First-principles data

r²SCAN run on dangling bond on twofold Si-coordinated N with F added near the Si4O5N2/Si(001) interface, a-Si4O5N2 side of interface 2, d = 4.5 Å (remark: one site in one model; shallow levels aren't counted; a lower structure may be missing) finished: stable charge state throughout the Si band gap = 0.00 e
HISS run on regular Si-Si bond with added 2 H near the interface of SiO2 on Si(001) (model 2), 1.9 Å on the silicon side of interface no. 1 (remark: one site in one model; shallow levels aren't counted; the defect moves or rebonds away from this site) finished: stable charge state throughout the Si band gap = 0.00 e